Calculated properties

| Compound | Space group | System | Method | Result |
|---|---|---|---|---|
| (1 1 0) Nb2VMo surface | F-43m, No. 216 | film thickness 4.5 Å | HSE06 | work function 4.46 eV |
| (1 0 0) In2GaAs3 surface | Cmc2_1, No. 36 | film thickness 4.1 Å | PBEsol | theoretical band gap 1.82 eV |